Simulation summary

At the optB88-vdW level, Hg substituting for In (site 1 of 3) in In3GaAl3P7 (space group R3m) (1 in 9) (remark: doubtful: it includes the strain energy of another functional's geometry) shows a substitution energy of 0.7 eV. According to HISS, the (100) orthorhombic SrAg4Ge2 surface (space group Cmmm) (4.4 Å film) has a mean density of states in a window of roughly ±0.2 eV centred on EF of 0.302 states/eV per atom. According to DFT (r2SCAN), a Zr atom occupying a Ca lattice site (Zr_Ca) in hexagonal CaNi3Si2 (space group P6/mmm) (1 in 6) has a substitution energy of -0.4 eV. At the DFT (r2SCAN) level, a (110) film of MgRu2Al3 (about 9 Å thick (on the ordered crystal's own axes)) shows a mean density of states in a window of roughly ±0.2 eV centred on EF of 0.453 states/eV per atom. According to r²SCAN+rVV10, the (11-20) hexagonal Ni3N surface (6.8 Å film) has a calculated band gap of 0.0 eV. According to r²SCAN+D4, In2SeS (space group P1) (remark: doubtful: it includes the strain energy of another functional's geometry) has an E_mix (ref. InSe and InS, both C2/m) of 5.507 meV per atom. At the DFT (PBEsol) level, tetragonal AgHg2TlS4 (space group I-42m) shows a calculated energy gap between occupied and unoccupied states of 0.000 eV. According to DFT (r2SCAN), the (010) orthorhombic ScZrGa4 surface (space group Imm2) (9.8 Å film) has a calculated band gap of 0.0 eV.